Crystal, Symmetry, Functional, Remark, Total magnetic moment per atom [μ_B/atom]
Ho1 Na1 O2, #166, r2SCAN, 4f moments left out, 0.00
Be1 Ga2 N2, #156, r2SCAN, -, 0.00
Au3 Cu4 O12 Pb1, #65, r2SCAN, -, 0.00
Mg3 N2 Ti4, #194, r2SCAN, -, 0.00
Cu1 F1 S4 Zn4, #198, r2SCAN, -, 0.00
Hf1 N8 Ti6 Zr1, #225, r2SCAN, -, 0.00
Co5 Pa1, #216, r2SCAN, -, 1.04
C8 La1 Ta8, #65, r2SCAN, the magnetic order is undecided, 0.04